Calculations on CsCu2PtCl8 in R-3 with r2SCAN+U+rVV10 yield a mean Cs Bader volume of 36.3 Å^3, a mean Cu Bader volume of 13.4 Å^3, a mean Pt Bader volume of 14.5 Å^3 and a mean Cl Bader volume of 27.1 Å^3. With r2SCAN meta-GGA, we obtain for monoclinic Ag8 Se2 Te1 in Cm a mean Ag Bader volume of 18.9 Å^3, a mean Te Bader volume of 28.1 Å^3 and a mean Se Bader volume of 25.5 Å^3.